AgBa2CoN [No. 123] was studied in r2SCAN+rVV10, where its atomic volume equals 23 Å³/atom. BaGaO3 [Pm-3m] was studied in DFT-r2SCAN, where its atomic volume equals 13 Å³/atom. Within DFT-PBEsol, Co6W7 [No. 166] is found to have an atomic volume of 13 Å³/atom. Within DFT-PBEsol, K2SeCl4I2 [I4/mmm] is found to have an atomic volume of 31 Å³/atom.